{"formula": "tetragonal Li2 Mg1 Pd2", "sg": "I4/mmm", "case": "(001) face, sites: 2", "xc": "the study of adsorption in the RPA (on RPBE's orbitals and structures)", "RPA energy of H at the top site relative to its most stable non-top site [eV]": -0.24, "RPA energy of atop CO relative to its most stable non-atop site [eV]": 0.12}
{"formula": "CsCl-type MgPd", "sg": "Pm3̄m", "case": "(110) face, sites: 2", "xc": "the study of adsorption in the RPA (on RPBE's orbitals and structures)", "RPA energy of H at the top site relative to its most stable non-top site [eV]": 0.09, "RPA energy of atop CO relative to its most stable non-atop site [eV]": -0.08}
{"formula": "orthorhombic Ga1 Ge4 Ni3 Si1", "sg": "Imm2", "case": "(101) face, sites: 2", "xc": "the study of adsorption in the RPA (on RPBE's orbitals and structures)", "RPA energy of H at the top site relative to its most stable non-top site [eV]": -0.21, "RPA energy of atop CO relative to its most stable non-atop site [eV]": -0.27}
{"formula": "tetragonal Al1 Pt2 Zn1", "sg": "P4/mmm", "case": "(111) face, sites: 2", "xc": "the study of adsorption in the RPA (on RPBE's orbitals and structures)", "RPA energy of H at the top site relative to its most stable non-top site [eV]": -0.03, "RPA energy of atop CO relative to its most stable non-atop site [eV]": -0.28}